Simulation summary

## amorphous Ga-Zn oxide (Ga:Zn = 1:2), O atom (bonded to 2 Ga and 1 Zn; 3.34 Å from the defect) at interstitial H (charge -1; as a hydroxyl; nearest metals Ga at 2.5 Å, Zn at 2.6 Å, Ga at 2.7 Å, Zn at 2.7 Å and Zn at 2.7 Å)
HSE06 on r²SCAN geometries results
remark: such values missed their lab check; a learned potential made the glass; metals trap two of the electrons, and in HSE06 such forms are almost never as stable as charge +1; the sign means little, as η is near 1
quadrupole coupling C_Q of ¹⁷O: 5.07 MHz

## amorphous Ga2O3, O atom (bonded to 3 Ga; 2.69 Å from the defect) at an O vacancy holding one H (charge +1; as H on metal; the missing O was bonded to 3 Ga; nearest metals Ga at 1.8 Å, Ga at 2.1 Å, Ga at 2.4 Å, Ga at 3.2 Å and Ga at 3.5 Å)
HSE06 on r²SCAN geometries results
remark: such values missed their lab check; a learned potential made the glass
quadrupole coupling C_Q of ¹⁷O: 5.12 MHz

## non-crystalline In2O3, O atom (neighbours In at 2.15 Å (which has 5 O), In at 2.16 Å (6 O), In at 2.18 Å (6 O), In at 2.42 Å (5 O); 2.75 Å from the defect) at an O vacancy (charge 0; the missing O was bonded to 4 In; nearest metals In at 1.8 Å, In at 1.9 Å, In at 2.2 Å, In at 2.9 Å and In at 3.5 Å)
HSE06 on r²SCAN geometries results
remark: such values missed their lab check; a learned potential made the glass; it may ionize in a larger cell
quadrupole coupling C_Q of ¹⁷O: -2.63 MHz
field-gradient asymmetry η: 0.56

## amorphous 3:1:1 indium-gallium-zinc oxide, O atom (bonded to 3 In; 3.56 Å from the defect) at an O vacancy (charge +2; the missing O was bonded to 1 In and 2 Ga; nearest metals Ga at 2.1 Å, Ga at 2.2 Å, In at 2.8 Å, In at 3.4 Å and In at 3.5 Å)
r²SCAN results
remark: such values missed their lab check; a learned potential made the glass
quadrupole coupling C_Q of ¹⁷O: 4.17 MHz
field-gradient asymmetry η: 0.46

## amorphous 1:4:1 indium-gallium-zinc oxide, O atom (bonded to 1 In, 1 Ga and 2 Zn; 3.48 Å from the defect) at interstitial H (charge -1; as a hydroxyl; nearest metals Ga at 2.3 Å, Zn at 2.6 Å, Ga at 2.6 Å, In at 2.8 Å and Zn at 2.9 Å)
HSE06 on r²SCAN geometries results
remark: such values missed their lab check; a learned potential made the glass; metals trap two of the electrons, and in HSE06 such forms are almost never as stable as charge +1; includes a lasting rearrangement of the glass
quadrupole coupling C_Q of ¹⁷O: 1.99 MHz

## amorphous Ga-Zn oxide (Ga:Zn = 1:1), O atom (bonded to 1 Ga and 3 Zn; 3.92 Å from the defect) at an O vacancy (charge 0; the missing O was bonded to 1 Ga and 2 Zn; nearest metals Ga at 1.5 Å, Zn at 1.6 Å, Zn at 1.7 Å, Zn at 3.5 Å and Zn at 3.6 Å)
HSE06 on r²SCAN geometries results
remark: such values missed their lab check; a learned potential made the glass
quadrupole coupling C_Q of ¹⁷O: -2.64 MHz

## amorphous Ga-Zn mixed oxide with a molar Ga-to-Zn ratio of 5:1, O atom (bonded to 2 Ga and 1 Zn at 1.82 to 1.93 Å), sample 3, generated by quenching, no defect introduced
HSE06 on r²SCAN geometries results
remark: such values missed their lab check; a learned potential made the glass
quadrupole coupling C_Q of ¹⁷O: 5.60 MHz

## amorphous 5:1:6 indium-gallium-zinc oxide, O atom (bonded to 2 In and 2 Zn at 1.99 to 2.34 Å), sample 6, generated by quenching, no defect introduced
r²SCAN results
remark: such values missed their lab check; a learned potential made the glass
quadrupole coupling C_Q of ¹⁷O: -2.08 MHz
field-gradient asymmetry η: 0.76

## amorphous 1:1:4 indium-gallium-zinc oxide, O atom (bonded to 3 Zn; 2.98 Å from the defect) at an O vacancy with one H 2.9 Å away (charge -1; as H on metal; the missing O was bonded to 4 Zn; the metals nearest to the vacant site are Zn at 1.1 Å, Zn at 1.6 Å, Zn at 2.2 Å, Zn at 3.2 Å and Zn at 3.3 Å)
HSE06 on r²SCAN geometries results
remark: such values missed their lab check; a learned potential made the glass; metals trap two of the electrons, and in HSE06 such forms are almost never as stable as charge +1; includes a lasting rearrangement of the glass
quadrupole coupling C_Q of ¹⁷O: 4.57 MHz

## amorphous In-Ga oxide (In:Ga = 1:2), O atom (bonded to 2 In and 2 Ga; 2.89 Å from the defect) at interstitial H (charge +1; as a hydroxyl; nearest metals Ga at 2.3 Å, In at 2.4 Å, In at 2.6 Å, Ga at 2.7 Å and In at 2.9 Å)
HSE06 on r²SCAN geometries results
remark: such values missed their lab check; a learned potential made the glass
quadrupole coupling C_Q of ¹⁷O: 2.26 MHz

## amorphous Ga-Zn oxide (Ga:Zn = 2:1), O atom (bonded to 1 Ga and 2 Zn at 1.84 to 1.96 Å), defect-free, quenched sample 5
HSE06 on r²SCAN geometries results
remark: such values missed their lab check; a learned potential made the glass
quadrupole coupling C_Q of ¹⁷O: 3.66 MHz

## amorphous In-Zn mixed oxide with a molar In-to-Zn ratio of 1:2, O atom (bonded to 3 In and 1 Zn; 4.00 Å from the defect) at an O vacancy holding two H (charge +2; as one H on metal and a hydroxyl; the missing O was bonded to 1 In and 3 Zn; nearest metals Zn at 1.9 Å, Zn at 2.0 Å, In at 2.2 Å, Zn at 2.2 Å and Zn at 2.8 Å)
HSE06 on r²SCAN geometries results
remark: such values missed their lab check; a learned potential made the glass
quadrupole coupling C_Q of ¹⁷O: 2.92 MHz

## amorphous In-Ga-Zn oxide (In:Ga:Zn = 1:3:2), O atom (bonded to 1 In, 2 Ga and 1 Zn; 2.68 Å from the defect) at interstitial H (charge -1; as a hydroxyl; nearest metals Ga at 2.4 Å, Zn at 2.5 Å, In at 2.6 Å, Zn at 2.8 Å and Zn at 2.8 Å)
HSE06 on r²SCAN geometries results
remark: such values missed their lab check; a learned potential made the glass; metals trap two of the electrons, and in HSE06 such forms are almost never as stable as charge +1
quadrupole coupling C_Q of ¹⁷O: -3.14 MHz

## amorphous In-Zn mixed oxide with a molar In-to-Zn ratio of 1:5, O atom (bonded to 1 In and 3 Zn; 3.04 Å from the defect) at interstitial H (charge -1; as a hydroxyl; nearest metals Zn at 2.4 Å, Zn at 2.4 Å, Zn at 2.5 Å, Zn at 2.6 Å and Zn at 2.6 Å)
LAK on r²SCAN geometries results
remark: such values missed their lab check; a learned potential made the glass; it may ionize in a larger cell; metals trap two of the electrons, and in HSE06 such forms are almost never as stable as charge +1; includes a lasting rearrangement of the glass
quadrupole coupling C_Q of ¹⁷O: 2.05 MHz

## amorphous 1:2:1 indium-gallium-zinc oxide, O atom (bonded to 2 Ga and 1 Zn; 3.76 Å from the defect) at interstitial H (charge +1; as a hydroxyl; nearest metals Zn at 2.4 Å, Ga at 2.4 Å, In at 2.6 Å, In at 2.6 Å and In at 2.7 Å)
r²SCAN results
remark: such values missed their lab check; a learned potential made the glass
quadrupole coupling C_Q of ¹⁷O: 6.41 MHz
field-gradient asymmetry η: 0.43

## amorphous 10:1:1 indium-gallium-zinc oxide, O atom (bonded to 3 In and 1 Ga; 2.75 Å from the defect) at an O vacancy holding one H (charge +1; as H on metal; the missing O was bonded to 2 Ga and 1 Zn; nearest metals Ga at 1.8 Å, Zn at 1.9 Å, Ga at 2.8 Å, Ga at 3.2 Å and In at 3.5 Å)
LAK on r²SCAN geometries results
remark: such values missed their lab check; a learned potential made the glass
quadrupole coupling C_Q of ¹⁷O: -2.48 MHz

## amorphous 5:1:3 indium-gallium-zinc oxide, O atom (bonded to 2 In and 1 Ga; 3.79 Å from the defect) at an O vacancy with one H 3.7 Å away (charge +1; as H on metal; the missing O was bonded to 3 In and 1 Zn; the metals nearest to the vacant site are Zn at 1.6 Å, In at 2.1 Å, In at 2.6 Å, Zn at 3.0 Å and In at 3.0 Å)
LAK on r²SCAN geometries results
remark: such values missed their lab check; a learned potential made the glass
quadrupole coupling C_Q of ¹⁷O: 3.39 MHz

## amorphous In-Ga mixed oxide with a molar In-to-Ga ratio of 3:1, O atom (bonded to 1 In and 2 Ga; 2.56 Å from the defect) at an O vacancy (charge 0; the missing O was bonded to 2 In and 2 Ga; nearest metals Ga at 1.7 Å, In at 2.3 Å, Ga at 2.4 Å, In at 2.5 Å and Ga at 3.5 Å)
LAK on r²SCAN geometries results
remark: such values missed their lab check; a learned potential made the glass; the structure isn't a minimum in HSE06; it may ionize in a larger cell; the sign means little, as η is near 1
quadrupole coupling C_Q of ¹⁷O: -4.67 MHz

## amorphous In-Ga mixed oxide with a molar In-to-Ga ratio of 1:1, O atom (neighbours Ga at 1.88 Å (which has 4 O), In at 2.08 Å (4 O), In at 2.13 Å (4 O); 2.35 Å from the defect) at an O vacancy (charge 0; the missing O was bonded to 3 In and 1 Ga; nearest metals In at 1.6 Å, In at 2.0 Å, Ga at 2.4 Å, In at 2.4 Å and In at 3.7 Å)
LAK on r²SCAN geometries results
remark: such values missed their lab check; a learned potential made the glass
quadrupole coupling C_Q of ¹⁷O: 5.40 MHz
field-gradient asymmetry η: 0.22

## amorphous In-Zn mixed oxide with a molar In-to-Zn ratio of 5:1, O atom (bonded to 4 In at 2.09 to 2.42 Å), sample 4, generated by quenching, no defect introduced
HSE06 on r²SCAN geometries results
remark: such values missed their lab check; a learned potential made the glass; the sign means little, as η is near 1
quadrupole coupling C_Q of ¹⁷O: -2.94 MHz

## amorphous In-Ga-Zn oxide (In:Ga:Zn = 2:1:2), O atom (bonded to 2 In and 1 Zn at 1.95 to 2.07 Å), defect-free, quenched sample 7
HSE06 on r²SCAN geometries results
remark: such values missed their lab check; a learned potential made the glass; the sign means little, as η is near 1
quadrupole coupling C_Q of ¹⁷O: -5.36 MHz

## amorphous In-Zn mixed oxide with a molar In-to-Zn ratio of 1:1, O atom (bonded to 3 In and 1 Zn; 3.96 Å from the defect) at interstitial H (charge +1; as a hydroxyl; nearest metals In at 2.6 Å, In at 2.6 Å, In at 2.8 Å, Zn at 2.9 Å and Zn at 3.1 Å)
r²SCAN results
remark: such values missed their lab check; a learned potential made the glass
quadrupole coupling C_Q of ¹⁷O: 2.66 MHz
field-gradient asymmetry η: 0.79

## amorphous In-Zn mixed oxide with a molar In-to-Zn ratio of 2:1, O atom (bonded to 3 In; 3.95 Å from the defect) at an O vacancy holding one H (charge -1; as H on metal; the missing O was bonded to 4 In; nearest metals In at 2.0 Å, In at 2.2 Å, In at 2.3 Å, In at 2.6 Å and Zn at 3.5 Å)
LAK on r²SCAN geometries results
remark: such values missed their lab check; a learned potential made the glass; it may ionize in a larger cell; metals trap two of the electrons, and in HSE06 such forms are almost never as stable as charge +1
quadrupole coupling C_Q of ¹⁷O: 3.71 MHz

## amorphous 2:1:1 indium-gallium-zinc oxide, O atom (bonded to 3 In and 1 Ga; 3.71 Å from the defect) at interstitial H (charge -1; as H on metal; nearest metals In at 1.8 Å, Ga at 1.9 Å, Ga at 2.7 Å, Ga at 3.2 Å and In at 3.2 Å)
HSE06 on r²SCAN geometries results
remark: such values missed their lab check; a learned potential made the glass; the structure isn't a minimum in HSE06; usually not the lowest form at this charge; includes a lasting rearrangement of the glass
quadrupole coupling C_Q of ¹⁷O: 1.72 MHz

## amorphous Ga-Zn mixed oxide with a molar Ga-to-Zn ratio of 1:5, O atom (bonded to 4 Zn at 1.94 to 2.05 Å), sample 5, generated by quenching, no defect introduced
HSE06 on r²SCAN geometries results
remark: such values missed their lab check; a learned potential made the glass
quadrupole coupling C_Q of ¹⁷O: -2.44 MHz

## low-density a-InGaZnO4 (ρ = 5.53 g/cm³), O atom (neighbours Ga at 1.78 Å (which has 4 O), Ga at 1.79 Å (4 O); 2.94 Å from the defect) at interstitial H (charge -1; as H on metal; nearest metals Ga at 1.5 Å, Ga at 2.7 Å, Ga at 2.8 Å, Ga at 3.2 Å and Zn at 3.3 Å)
r²SCAN results
remark: such values missed their lab check; a learned potential made the glass; usually not the lowest form at this charge; includes a lasting rearrangement of the glass
quadrupole coupling C_Q of ¹⁷O: -6.37 MHz
field-gradient asymmetry η: 0.43

## amorphous 1:3:6 indium-gallium-zinc oxide, O atom (bonded to 1 Ga and 3 Zn at 1.89 to 2.12 Å), sample 8, generated by quenching, no defect introduced
HSE06 on r²SCAN geometries results
remark: such values missed their lab check; a learned potential made the glass; the sign means little, as η is near 1
quadrupole coupling C_Q of ¹⁷O: 3.69 MHz

## amorphous 2:3:1 indium-gallium-zinc oxide, O atom (bonded to 3 In and 1 Ga at 1.86 to 2.32 Å), sample 8, generated by quenching, no defect introduced
r²SCAN results
remark: such values missed their lab check; a learned potential made the glass
quadrupole coupling C_Q of ¹⁷O: 2.16 MHz
field-gradient asymmetry η: 0.82

## amorphous 2:1:3 indium-gallium-zinc oxide, O atom (bonded to 1 In and 3 Zn; 3.44 Å from the defect) at an O vacancy (charge +2; the missing O was bonded to 3 In and 1 Zn; nearest metals In at 2.2 Å, Zn at 2.4 Å, In at 2.4 Å, In at 2.5 Å and Zn at 2.8 Å)
r²SCAN results
remark: such values missed their lab check; a learned potential made the glass
quadrupole coupling C_Q of ¹⁷O: 2.15 MHz
field-gradient asymmetry η: 0.79

## amorphous In-Ga mixed oxide with a molar In-to-Ga ratio of 2:1, O atom (bonded to 3 In and 1 Ga; to 3 In without the defect; 3.74 Å from the defect) at an O vacancy holding one H (charge +1; as H on metal; the missing O was bonded to 2 In and 2 Ga; nearest metals In at 1.9 Å, Ga at 2.0 Å, In at 2.1 Å, Ga at 2.9 Å and Ga at 3.6 Å)
HSE06 on r²SCAN geometries results
remark: such values missed their lab check; a learned potential made the glass; includes a lasting rearrangement of the glass
quadrupole coupling C_Q of ¹⁷O: 1.77 MHz

## amorphous In-Ga mixed oxide with a molar In-to-Ga ratio of 1:5, O atom (bonded to 1 In and 2 Ga; 2.80 Å from the defect) at an O vacancy holding one H (charge +1; as H on metal; the missing O was bonded to 1 In and 2 Ga; nearest metals Ga at 1.7 Å, In at 2.2 Å, Ga at 2.8 Å, Ga at 3.0 Å and Ga at 3.3 Å)
HSE06 on r²SCAN geometries results
remark: such values missed their lab check; a learned potential made the glass; includes a lasting rearrangement of the glass
quadrupole coupling C_Q of ¹⁷O: 2.69 MHz

## amorphous In-Ga-Zn oxide (In:Ga:Zn = 3:2:1), O atom (bonded to 2 In and 2 Ga; 2.74 Å from the defect) at an O vacancy holding two H (charge 0; as two H on metals; the missing O was bonded to 1 In, 1 Ga and 1 Zn; nearest metals Ga at 1.8 Å, Zn at 1.9 Å, In at 2.2 Å, Ga at 3.2 Å and Ga at 3.5 Å)
r²SCAN results
remark: such values missed their lab check; a learned potential made the glass
quadrupole coupling C_Q of ¹⁷O: 2.39 MHz
field-gradient asymmetry η: 0.48